Crystal  Case  Functional  Remark  Result
the MnP-type NiSi(010) / CsCl-type RhAl(110) junction  listed from the bottom up, matched at 4:9 surface cells, strained by up to 2.1%, each crystal's close-packed rows turned from the last one's by 9°  r2SCAN  an idealized interface  net QTAIM charge per unit area of the lower NiSi -1.3 e/nm²; net Bader charge per area of the upper RhAl 1.3 e/nm²
MnP-type NiSi(010)–rock-salt TaN(111)–MnP-type NiSi(010) trilayer with 7 atomic planes of N-terminated TaN  listed from the bottom up, matched at 3:10:3 surface cells, strained by up to 2.3%, each crystal's close-packed rows turned from the last one's by 7° then 7°  r2SCAN  an idealized interface; a layer is distorted or partly rebuilt  net QTAIM charge per unit area of the lower NiSi 5.2 e/nm²; net Bader charge per unit area of the TaN -10.4 e/nm²; net Bader charge per area of the upper NiSi 5.2 e/nm²